Simulation summary

At the HSE06 hybrid DFT level, C22H24La2O16 (space group P-1) shows a theoretical Eg (monolayer) of 5.04 eV.
According to r²SCAN+rVV10, the gallium uranium chloride GaUCl6 (space group C2/m) has a theoretical Eg (monolayer) of 1.54 eV, a theoretical minimum direct band gap of the monolayer of 1.54 eV and a theoretical energy gap of an isolated layer including spin–orbit effects of 1.35 eV.
According to HSE06 hybrid DFT, Eu2TeI2 (space group R-3m) has a theoretical Eg (monolayer) of 2.00 eV.
According to r²SCAN+rVV10, SiP (space group P-3m1) has a theoretical Eg (monolayer) of 1.97 eV and a theoretical minimum direct band gap of the monolayer of 2.64 eV.
According to r²SCAN+U+rVV10, ordered TiBr0.5Cl1.5 (space group Pmn21) has a theoretical Eg (monolayer) of 2.11 eV and a theoretical lowest spin-allowed direct gap of the isolated layer of 2.30 eV.
According to HSE06 hybrid DFT, the copper tungsten selenide Cu2WSe4 (space group P-42m) has a theoretical Eg (monolayer) of 2.05 eV.
According to r²SCAN+rVV10, the bismuth telluride Bi2Te3 (space group Fmm2) has a theoretical Eg (monolayer) of 1.17 eV, a theoretical minimum direct band gap of the monolayer of 1.52 eV and a theoretical energy gap of an isolated layer including spin–orbit effects of 0.26 eV.
At the HSE06 hybrid DFT level, Sr2FeO3Br (space group P4/nmm) shows a theoretical Eg (monolayer) of 3.89 eV.
At the HSE06 hybrid DFT level, AuSbS2 (space group P-1) shows a theoretical Eg (monolayer) of 2.74 eV.
At the r²SCAN+rVV10 level, ScPSe3S (space group P-1) shows a theoretical Eg (monolayer) of 1.67 eV.
At the HSE06 hybrid DFT level, LaSe2I2 (space group P-1) shows a theoretical Eg (monolayer) of 2.17 eV.
At the r²SCAN+rVV10 level, SbAsP2 (space group Cm) shows a theoretical Eg (monolayer) of 0.89 eV, a theoretical minimum direct band gap of the monolayer of 1.14 eV and a theoretical energy gap of an isolated layer including spin–orbit effects of 0.88 eV.
According to HSE06 hybrid DFT, SiAsSe (space group Pnna) has a theoretical Eg (monolayer) of 3.00 eV.
According to HSE06 hybrid DFT, the palladium platinum sulfide PdPtS4 (space group C2/m) has a theoretical Eg (monolayer) of 1.85 eV.
According to HSE06 hybrid DFT, the radium strontium nitride Ra2SrN2 (space group P-3m1) has a theoretical Eg (monolayer) of 0.32 eV.
At the HSE06 hybrid DFT level, VHSe2 (space group R3m) shows a theoretical Eg (monolayer) of 2.26 eV.
At the r²SCAN+rVV10 level, UGeSe4 (space group P2/m) shows a theoretical Eg (monolayer) of 0.34 eV, a theoretical minimum direct band gap of the monolayer of 0.44 eV and a theoretical energy gap of an isolated layer including spin–orbit effects of 0.10 eV.
At the r²SCAN+rVV10 level, ZrHSI (space group R3m) shows a theoretical Eg (monolayer) of 2.31 eV and a theoretical minimum direct band gap of the monolayer of 2.33 eV.
At the HSE06 hybrid DFT level, C5H3ClCuN2O2 (space group Pbcm) shows a theoretical Eg (monolayer) of 2.79 eV.
At the HSE06 hybrid DFT level, C2H5ClZn (space group Pbca) shows a theoretical Eg (monolayer) of 4.96 eV.
At the HSE06 hybrid DFT level, Sn2VF6 (space group C2/m) shows a theoretical Eg (monolayer) of 2.46 eV.
According to HSE06 hybrid DFT, the yttrium copper manganese telluride YCuMnTe3 (space group Cmcm) has a theoretical Eg (monolayer) of 0.85 eV.
According to r²SCAN+rVV10, the manganese platinum telluride Mn2PtTe6 (space group P-31m) has a theoretical Eg (monolayer) of 0.00 eV.
According to HSE06 hybrid DFT, CH5MnO4P (space group Pnma) has a theoretical Eg (monolayer) of 4.88 eV.
At the HSE06 hybrid DFT level, NaAsBr4 (space group C2/c) shows a theoretical Eg (monolayer) of 3.74 eV.
According to HSE06 hybrid DFT, CrPSe3S (space group C2/m) has a theoretical Eg (monolayer) of 1.62 eV.
According to HSE06 hybrid DFT, Lu(SH)S (space group Cmc21) has a theoretical Eg (monolayer) of 3.24 eV.
According to r²SCAN+rVV10, the nickel gallium telluride Ni5GaTe2 (space group I4/mmm) has a theoretical Eg (monolayer) of 0.00 eV.
According to r²SCAN+rVV10, the tantalum vanadium selenide Ta2VSe6 (space group C2/m) has a theoretical Eg (monolayer) of 0.11 eV, a theoretical minimum direct band gap of the monolayer of 0.36 eV and a theoretical energy gap of an isolated layer including spin–orbit effects of 0.12 eV.
At the r²SCAN+rVV10 level, the tantalum selenide Ta2Se3 (space group C2/m) shows a theoretical Eg (monolayer) of 0.00 eV.
According to HSE06 hybrid DFT, Pb2CdO2IBr (space group Cm) has a theoretical Eg (monolayer) of 3.52 eV.
At the HSE06 hybrid DFT level, C6H6LiNO4 (space group P21/c) shows a theoretical Eg (monolayer) of 3.83 eV.